BiSbSe3 in Pnma; r2SCAN+rVV10; B0 30 GPa
F4InK in Pnma; r2SCAN meta-GGA; B0 31 GPa
Au8CaPt4 in I4/mmm; r2SCAN meta-GGA; B0 125 GPa
Sc4Mg5Pd2 in P2/m; r2SCAN meta-GGA; B0 53 GPa
ordered Cd0.75Zn0.25Se in P-43m; r2SCAN+rVV10; B0 57 GPa
BaF6SnV in P1; r2SCAN+U; B0 41 GPa
MgRh2Ir in Cmmm; r2SCAN meta-GGA; B0 227 GPa
BiMg2MnO6 in R3; r2SCAN+U; B0 153 GPa
In6LaSr in P4/mmm; r2SCAN meta-GGA; B0 45 GPa
Ir3VY2 in R-3m; r2SCAN meta-GGA; B0 186 GPa
Cr4IrRu in F-43m; r2SCAN meta-GGA; B0 300 GPa
BaO6SrWY in P-1; r2SCAN+U; B0 145 GPa
LiMnF4·H2O in Pnma; r2SCAN+U; B0 49 GPa
FeNaO8W2 in P2/c; r2SCAN+U; B0 100 GPa
Au4Sn4Ti3 in I-42m; r2SCAN meta-GGA; B0 106 GPa
MnNi4V in C2/m; r2SCAN meta-GGA; B0 181 GPa
AcFrS2 in R-3m; r2SCAN+rVV10; B0 38 GPa
HLiPd in P4/mmm; r2SCAN meta-GGA; B0 89 GPa
C2Sc3Te2Zr in P3m1; r2SCAN meta-GGA; B0 114 GPa
Ga4LaMg2 in Immm; r2SCAN meta-GGA; B0 61 GPa
Nb14PdTa in Cmmm; r2SCAN meta-GGA; B0 180 GPa
Co3Ga2Mn in P-3m1; r2SCAN meta-GGA; B0 175 GPa
GeSbY in Cmcm; r2SCAN meta-GGA; B0 73 GPa
Ag3RuY4 in P4/mmm; r2SCAN meta-GGA; B0 80 GPa